Simulation summary

Formula & Space group & System & Theory & Remark & Result & experimental value \\
\hline
MgZnCl$_{4}$ & P2/m & ultrathin sheet, thickness of 2 layers & PBE+D3 & - & calculated smallest direct gap 4.558 eV & - \\
GeSiN$_{2}$O & P1 & neutral N vacancy defect ($\mathrm{v_{N}}$) (next to 2 Ge and 1 Si), supercell of 30 atoms & r2SCAN & - & net spin moment of the cell 0.999 μB; largest spin moment on one atom 0.296 μB & - \\
In$_{2}$AlPSb$_{2}$(010) surface & Cm & film thickness 6.6 Å & PBE+D3(BJ) & - & electron affinity 4.63 eV & - \\
ScTaAl$_{2}$(100) surface & Pmn2$_{1}$ & film thickness 7.6 Å & PBEsol & - & density of states within about 0.2 eV of the Fermi level 0.843 states/eV per atom & - \\
Cd$_{2}$SeTe(11$\bar{2}$0) surface & P3m1 & film thickness 13.3 Å & HSE06@PBE & - & ionization potential 5.83 eV & - \\
Sn$_{2}$Si$_{4}$C$_{3}$Ge$_{3}$ & P3m1 & substitutional Bi impurity at the Sn site ($\mathrm{Bi_{Sn}}$) (4-fold site), 1/6 substitution & PBE+D3 & - & calculated gap between filled and empty levels 0.000 eV & - \\
Ta$_{2}$NbN$_{3}$ & P$\bar{6}$2c & neutral N interstitial ($\mathrm{N_{i}}$), supercell of 36 atoms & PBEsol & - & largest shift of a host atom 0.088 Å & - \\
Ca4Ti2SiGeO12 & I4/mmm & - & PBEsol & - & volume 10.6 Å³ per atom & - \\
TiNiSi$_{2}$ & Pmn2$_{1}$ & - & PBEsol & - & volume 12.7 Å³ per atom & - \\
ZnCd$_{2}$Ga$_{2}$GeO$_{8}$ & Cm & - & SevenNet-0 (machine-learned potential) & doubtful: the cell and its end members may not have kept one structure & energy of mixing from Cd3Ga2GeO8 and Zn3Ga2GeO8 in the Cm structure -14.00 meV/atom & - \\
GeSi2N4 & Cc & C substituting for N (site 2 of 4), 12.5% C & LAK & doubtful & net spin moment of the cell 0.333 μB; largest spin moment on one atom 0.140 μB & - \\
Pt$_{3}$Au$_{2}$Ag(010) surface & Amm2 & film thickness 4.2 Å & PBEsol & - & surface energy 1.84 J/m² & - \\
Zn4ZrP2As2 & P4/mmm & neutral As vacancy (4-fold site), 36-atom cell & PBEsol & - & mean outward shift of the defect site's first shell of neighbours 0.206 Å; largest shift of a host atom 0.317 Å & - \\
VTiO$_{4}$(100) surface & Cmmm & film thickness 9.8 Å & PBE & - & net magnetic moment 0.17 μB per atom & - \\
Ga$_{5}$P$_{2}$As$_{3}$(100) surface & Imm2 & film thickness 7.9 Å & HSE06@PBE & - & electron affinity 3.73 eV & - \\
ordered In$_{0.5}$Ga$_{0.5}$AlO$_{3}$ & Cm & - & PBE & doubtful: it includes the strain energy of another functional's geometry & energy of mixing from GaAlO3 and InAlO3 in the C2/m structure 48.27 meV/atom & - \\
TaTiPN & I$\bar{4}$m2 & - & LDA & - & density 8.982 g/cm³; mean distance to the nearest neighbour 2.127 Å; lattice constant a 4.703 Å; lattice constant c 9.153 Å; mean distance from N to its 6 nearest neighbours 2.258 Å; mean distance from P to its 6 nearest neighbours 2.419 Å & - \\
PtSn & - & (10$\bar{1}$0) surface slab, about 7 Å thick, with germanium in place of the outermost tin & r2SCAN & - & density of states within about 0.2 eV of the Fermi level 0.429 states/eV per atom & - \\
PbGeS$_{3}$ & P2$_{1}$/c & ultrathin sheet, thickness of 2 layers & rev-vdW-DF2 & - & electron affinity 4.23 eV & - \\
SiO$_{2}$(110) surface & C222$_{1}$ & film thickness 4.3 Å & HSE06@PBE & - & electron affinity 2.27 eV & SiO2 (amorphous): electron affinity 0.9 eV (298 K) \\
gamma-Y$_{2}$Si$_{2}$O$_{7}$(010) surface & - & film thickness 10.8 Å & HSE06@PBE & - & calculated band gap 5.84 eV & - \\
3R-NbSe$_{2}$ & - & ultrathin sheet, thickness of 4 layers & LDA & doubtful: the k-mesh, or the interpolation on it, may be too coarse & density of states within about 0.2 eV of the Fermi level 0.882 states/eV per atom & - \\
rocksalt RbBr & - & neutral Rb vacancy defect ($\mathrm{v_{Rb}}$), supercell of 32 atoms & PBE & doubtful & net spin moment of the cell 0.992 μB & - \\
MgSnAs2 & R3m & (11-20) surface, 6.4 Å film & PBEsol & - & work function 5.02 eV & - \\